Computed values

With HSE06, we obtain for titanium-site tungsten in rutile titanium dioxide (total spin moment of 0 μB in the +2 charge state and 1 μB in the +1 charge state) (remark: depends on the cell's size) a (2+/+) double donor level above the valence band of 3.06 eV and a (2+/+) double donor level below the conduction band of 0.36 eV.
Calculations on molybdenum-site calcium in rhombohedral molybdenum disulphide with HSE06 (remark: a charge may not be stable) yield a (2-/3-) triple acceptor level above the valence band of 1.28 eV and a (2-/3-) triple acceptor level below the conduction band of 0.01 eV.
Calculations on magnesium-site aluminum complexed with magnesium-site lithium in B1 magnesium oxide (most stable configuration of each charge state) with HSEsol (remark: not checked against measurements) yield a (+/0) donor level above the valence band of 0.01 eV, a d(E<sub>T</sub> − E<sub>V</sub>)/dp, +1/0 level of -7 meV/GPa and a rate of change with pressure of E<sub>C</sub> − E<sub>T</sub> for the (+1/0) level of 71 meV/GPa.
Calculations on a zinc substitutional complexed with interstitial fluorine in diamond cubic silicon (space group No. 227) (total spin moment of 2 μB in the +1 charge state and 1 μB in the 0 charge state) with DD-r²SCAN (remark: the spin is unsure) yield a (+/0) donor level above the valence band of 0.03 eV and a (+/0) donor level below the conduction band of 1.12 eV.
Calculations on substitutional P on the Cl site in freestanding BiOCl monolayer with HSE06 (remark: a shallow level, mostly set by the cell's size; depends on the cell's size; one charge is never the lowest in HSE06 (negative U); such values missed their lab check) yield a (2+/+) double donor level above the valence band of 3.39 eV, a (2+/+) double donor level below the conduction band of 0.38 eV and a Fermi-level position of the +2/+1 charge-state transition, with the vacuum level as zero of -4.79 eV.
Calculations on an extra Zn atom in amorphous Zn2SiO4 (mean over cells' lowest sites) with r2SCAN (remark: not checked against measurements; a learned potential made the glass; charge or spin leaves the guest in some cells; a charge between them is left out, as it didn't stay on the guest) yield a (2+/0) transition level above the valence band of 2.19 eV.
Calculations on interstitial tantalum in α-gallium nitride (M<sub>tot</sub> = 1 μ_B at q = +2, M<sub>tot</sub> = 0 μ_B at q = +1, metastable state at q = +1) with DD-r²SCAN (remark: the same atoms are lower as another defect; a lower electronic state was found) yield a (2+/+) double donor level above the valence band of 3.44 eV and a (2+/+) double donor level below the conduction band of 0.25 eV.
Calculations on an adatom of Cl on free-standing monolayer SnO with HSE06 (remark: such values missed their lab check) yield a (+/-) transition level above the valence band of 1.64 eV, a (+/-) transition level below the conduction band of 2.35 eV and a Fermi-level position of the +1/-1 charge-state transition, with the vacuum level as zero of -4.46 eV.
Calculations on aluminum-site calcium complexed with aluminum-site zirconium in 2H-aluminum nitride (most stable configuration of each charge state) with HSE06 (remark: not checked against measurements) yield a (0/-) acceptor level above the valence band of 5.07 eV, a d(E<sub>T</sub> − E<sub>V</sub>)/dp, 0/-1 level of 9 meV/GPa and a rate of change with pressure of E<sub>C</sub> − E<sub>T</sub> for the (0/-1) level of 34 meV/GPa.
With HSE06, we obtain for substitutional F on the Te site in freestanding GaTe monolayer (remark: such values missed their lab check) a (+/0) donor level above the valence band of 1.11 eV, a (+/0) donor level below the conduction band of 1.06 eV, a Fermi-level position of the +1/0 charge-state transition, with the vacuum level as zero of -4.62 eV, a (0/-) acceptor level above the valence band of 1.36 eV, a (0/-) acceptor level below the conduction band of 0.82 eV and a Fermi-level position of the 0/-1 charge-state transition, with the vacuum level as zero of -4.37 eV.
Calculations on interstitial arsenic in ordered Mg<sub>0.125</sub>Zn<sub>0.875</sub>Se (space group No. 216) (ordered alloy) with DD-RSH-CAM (remark: a lower state may be missing; a charge may not be stable; this method missed its lab check) yield a (+/0) donor level above the valence band of 1.89 eV, a (+/0) donor level below the conduction band of 1.31 eV, a (0/-) acceptor level above the valence band of 2.09 eV and a (0/-) acceptor level below the conduction band of 1.11 eV.
With r²SCAN with HSE06 band edges, we obtain for titanium-site rhodium in rhombohedral BTO (remark: less sure for a partly filled d or f shell; a charge may not be stable; the host's gap is unsure) a (+/0) donor level above the valence band of 1.40 eV, a (+/0) donor level below the conduction band of 2.56 eV, a (0/-) acceptor level above the valence band of 1.58 eV and a (0/-) acceptor level below the conduction band of 2.38 eV.
With rev-vdW-DF2, we obtain for h-BN (monolayer, free-standing), defect: Ru_N (remark: such values missed their lab check) a (+/0) donor level above the valence band of -0.06 eV, a Fermi-level position of the +1/0 charge-state transition, with the vacuum level as zero of -6.03 eV, a (0/-) acceptor level above the valence band of 2.74 eV and a Fermi-level position of the 0/-1 charge-state transition, with the vacuum level as zero of -3.23 eV.
Calculations on silicon-site silver in zinc-blende Si<sub>0.5</sub>Ge<sub>0.5</sub> (atomically ordered alloy, net magnetization 2 μB/cell (q = +1), 1 μB/cell (q = 0)) with HSE06 (remark: the spin is unsure) yield a (+/0) donor level above the valence band of 0.18 eV and a (+/0) donor level below the conduction band of 0.91 eV.
Calculations on interstitial zinc in ordered AlSb<sub>0.5</sub>As<sub>0.5</sub> (space group No. 115) (ordered alloy) with r²SCAN+rVV10 with HSE06 band edges (remark: a lower state may be missing; spin-orbit coupling matters here, and is left out) yield a (2+/+) double donor level above the valence band of 0.37 eV, a (2+/+) double donor level below the conduction band of 0.96 eV, a (+/0) donor level above the valence band of 0.87 eV and a (+/0) donor level below the conduction band of 0.46 eV.
With HSE06, we obtain for indium-site rhenium in zinc-blende indium phosphide (total spin moment of 2 μB in the +2 charge state and 1 μB in the +1 charge state) a (2+/+) double donor level above the valence band of 0.21 eV and a (2+/+) double donor level below the conduction band of 1.14 eV.
Calculations on Nb on Al's site in ScAl7N8 (space group Cm) (an ordered alloy, on the 2a site with 4 N neighbours at a mean 1.91 Å) with HSE06 (remark: less sure for a partly filled d or f shell; a charge may not be stable; the host's gap may be too narrow) yield a (-/2-) double acceptor level above the valence band of 5.30 eV and a (-/2-) double acceptor level below the conduction band of 0.05 eV.
With r²SCAN+rVV10 with HSE06 band edges + a hydrogenic model with r²SCAN's band mass, we obtain for lead-site copper in clausthalite (lead selenide) (remark: spin-orbit coupling matters here, and is left out; less sure for a partly filled d or f shell; this method missed its lab check) a (0/-) acceptor level above the valence band of 0.00 eV and a (0/-) acceptor level below the conduction band of 0.72 eV.
With r2SCAN, we obtain for interstitial O in amorphous In-Zn oxide (In:Zn = 2:1) (at a site where it rests at charge 0 as a peroxide ion, with O bonded to In at 2.21 Å, In at 2.37 Å, and O bonded to In at 2.18 Å, In at 2.18 Å) (remark: a learned potential made the glass; not checked against measurements, and a related check on crystals missed; one site in one model; includes a lasting rearrangement of the glass) a (0/2-) transition level above the valence band of 0.49 eV.
Calculations on silicon-site magnesium complexed with silicon-site phosphorus in quartz (silica) (space group No. 154) (most stable configuration of each charge state) with HSE06 (remark: its two charges lie on unlike sites or axes; not checked against measurements) yield a (0/-) acceptor level above the valence band of 2.18 eV, a d(E<sub>T</sub> − E<sub>V</sub>)/dp, 0/-1 level of 5 meV/GPa and a rate of change with pressure of E<sub>C</sub> − E<sub>T</sub> for the (0/-1) level of 100 meV/GPa.
Calculations on scandium-site barium in cubic scandia (space group No. 206) (lattice site of multiplicity 8 and Wyckoff letter a, bonded to 6 O, bond lengths averaging 2.12 Å) with DD-RSH-CAM (remark: the host's gap may be too wide; this method missed its lab check) yield a (3+/+) transition level above the valence band of 0.81 eV, a (3+/+) transition level below the conduction band of 6.47 eV, a (+/-) transition level above the valence band of 2.08 eV and a (+/-) transition level below the conduction band of 5.20 eV.
Calculations on oxygen-site chlorine complexed with aluminum-site yttrium in corundum (aluminum oxide) (most stable configuration of each charge state) with DD-r²SCAN (remark: not checked against measurements) yield a (2+/+) double donor level above the valence band of 1.26 eV, a d(E<sub>T</sub> − E<sub>V</sub>)/dp, +2/+1 level of -12 meV/GPa and a rate of change with pressure of E<sub>C</sub> − E<sub>T</sub> for the (+2/+1) level of 62 meV/GPa.
Calculations on interstitial palladium in ordered In<sub>0.125</sub>Al<sub>0.875</sub>N (space group No. 8) (ordered alloy) with HSE06 (remark: a lower state may be missing; less sure for a partly filled d or f shell; a charge may not be stable; the host's gap may be too narrow; this method missed its lab check) yield a (3+/2+) triple donor level above the valence band of 0.25 eV and a (3+/2+) triple donor level below the conduction band of 4.29 eV.
With HSE06, we obtain for F on Sb's site in Al8SbAs7 (space group F-43m) (an ordered alloy) a (2+/0) transition level above the valence band of 0.63 eV and a (2+/0) transition level below the conduction band of 1.03 eV.